Simulation summary

When polar orthorhombic (Pca21) ZrO2 (clamped to the polar phase's (001) plane at -2% biaxial strain, in its own lowest orientation) is calculated with r²SCAN+rVV10, the cell volume divided by the number of cation sites is 33.87 Å3 and the average in-plane normal stress, (σ_1 + σ_2)/2, tension positive is -0.6 GPa.
When wurtzite-structure GaN with 8.33% of its cation sites occupied by Sc ((0001) film at +2% biaxial strain, one quasi-random Ga44Sc4N48 cell, uniform polarization reversal through the layered hexagonal structure) is calculated with r²SCAN+rVV10, the volume per cation site at the transition state is 22.30 Å3, the axial ratio c/a at the transition state is 1.474 and the computed band-gap energy (at the transition state) is 2.1 eV.
We ran r²SCAN+rVV10 on ZrO2 (polar orthorhombic Pca2₁) doped with Ba on 3.12% of the cation sublattice and charge-balanced by vacancies on 1.56% of O sites ((001) film at 0% biaxial strain, one quasi-random Zr31BaO63 cell) and found that its cell volume divided by the number of cation sites is 34.22 Å3, its mean polar shift of the anions from ideal fluorite positions is 0.291 Å and its average in-plane normal stress, (σ_1 + σ_2)/2, tension positive is 0.0 GPa.
When polar orthorhombic (Pca21) HfO2 with Ta on 12.5% of the cation sites and N on 6.25% of the anion sites (stress-free, one quasi-random Hf28Ta4O60N4 cell, uniform polarization reversal through the tetragonal structure) is calculated with r²SCAN+rVV10 (remark: the tetragonal structure is distorted), the volume per cation site at the transition state is 33.34 Å3 and the computed band-gap energy (at the transition state) is 3.6 eV.
When HfO2 (polar orthorhombic Pca2₁) doped with Sr on 3.12% of the cation sublattice and charge-balanced by vacancies on 1.56% of O sites ((001) film at -2% biaxial strain, one quasi-random Hf31SrO63 cell, uniform polarization reversal through the tetragonal structure) is calculated with r²SCAN+rVV10 (remark: the tetragonal structure is distorted), the volume per cation site at the transition state is 32.48 Å3 and the computed band-gap energy (at the transition state) is 4.7 eV.
We ran r²SCAN+rVV10 on Ba-doped, O-deficient tetragonal HfO2 (P42/nmc) with Ba on 6.25% of cation sites and compensating vacancies on 3.12% of O sites (clamped to the polar phase's (001) plane at 0% biaxial strain, in its own lowest orientation, one quasi-random Hf30Ba2O62 cell) (remark: the tetragonal cell is distorted, and is tetragonal only on average) and found that its cell volume divided by the number of cation sites is 33.79 Å3 and its average in-plane normal stress, (σ_1 + σ_2)/2, tension positive is -1.4 GPa.
When ZrO2 (polar orthorhombic Pca2₁) doped with Lu on 12.5% of the cation sublattice and charge-balanced by vacancies on 3.12% of O sites (stress-free, one quasi-random Zr28Lu4O62 cell, lowest unconstrained path found for polarization reversal in 32 formula units) is calculated with r²SCAN+rVV10, the volume per cation site at the transition state is 34.21 Å3 and the computed band-gap energy (at the transition state) is 4.1 eV.
We ran r²SCAN+rVV10 on Hf-doped wurtzite AlN with Hf on 6.25% of cation sites and charge-compensating vacancies on 2.08% of cation sites (stress-free, one quasi-random Al44Hf3N48 cell) and found that its cell volume divided by the number of cation sites is 21.30 Å3, its c/a axial ratio is 1.591 and its average internal cell parameter u, in units of c is 0.3855.